Simulation summary

| compound | symmetry | system | functional | result |
|---|---|---|---|---|
| Al2PAs | Pmn21 | +1.2% uniaxial strain along [010] | evGW0@r2SCAN | calculated smallest direct gap 2.553 eV |
| WTa₃Te₈ | #187 | under 8 GPa | rev-vdW-DF2 | density of states within about 0.4 eV of the Fermi level 0.630 states/eV per atom |